First-principles data

Task: estimate the r²SCAN on HSE06 geometries result for the N–Si complex (N_i–Si_Hf) in m-hafnium dioxide (charge +2, spin 1/2, about C1 symmetry, nucleus: Si with 4 O at 1.64 to 1.85 Å and 1 N at 1.78 Å, part of the defect, 1.78 Å from the atom with the most spin).
Answer: atomic spin population (Voronoi partitioning) 0.003 electrons

Q: What does DD-PBE0 on HSE06 geometries give for a pair made of vanadium substituting for Si and C on the Si site in 4H-carborundum (4H polytype, charge -1, spin 1, on the quasi-cubic site of Si and the quasi-cubic site of Si, about C1 symmetry, nucleus: Si with 4 C at 1.83 to 1.90 Å, 3.13 Å from the atom with the most spin)?
A: The atomic spin population (Voronoi partitioning) is 0.011 electrons.